| Formula | Space group | System | Method | Remark | Result |
|---|---|---|---|---|---|
| V2O5 (vanadium oxide) | Cmcm | point defect Cl_O, 8f site at (0, 0.04, 0.12), in equilibrium with the host's decomposition products | r2SCAN+rVV10 with HSE06 band edges | further charges may be stable | formation energy with Fermi level at valence band top (charge +1) -0.53 eV |
| MoFeAs2 (molybdenum iron arsenide) | Pmc21 | - | r2SCAN+SOC | - | orbital moments (spins along a, Fe) 0.071 μB |
| Ta2NbO6 (tantalum niobium oxide) | P42/mnm | - | r2SCAN shifted to the HSE06 gap | - | refractive index at 589 nm 2.93 |
| Co(SO4)2 | C2/m | at 300 K | r2SCAN+U+rVV10 | - | median lifetime (heat carriers along the best direction) 3.2 ps |